diffusion of the interstitial N along the coincidence interface of RuAl(110) with Si-terminated 3C-SiC(111), matched at 13:20 surface cells, rotated by 16.1°, SiC strained by 0.8% and -1.3% by r²SCAN (remark: this method missed its lab check; an idealized interface) → point-defect segregation energy from bulk RuAl (negative if exothermic) -1.38 eV